Computed values

Task: estimate the PBE+D3(BJ) result for the (110) surface plane of zinc-blende GaN (9.6 Å film).
Answer: E_vac − E_CBM 4.26 eV
When GaN (P63mc) is measured, the electron affinity is 4 eV.

Q: What does DFT (PBEsol) give for ZnSiN₂ [P3m1] (remark: doubtful: it includes the strain energy of another functional's geometry)?
A: The formation energy per atom is -0.74 eV atom⁻¹.

Q: What does DFT (PBE) give for a neutral O vacancy (next to 1 W) in WMoO6 [P4cc] (32-atom cell)?
A: The mean outward displacement of first-shell atoms from the defect site is 0.651 Å and the greatest distance moved by any host atom is 0.651 Å.

Task: estimate the DFT (PBE) result for a neutral vacancy on the N sublattice in WTiN₂ [P3̄m1] (36-atom cell, from the pure elements) (remark: doubtful: it includes the strain energy of another functional's geometry).
Answer: E_f 3.30 eV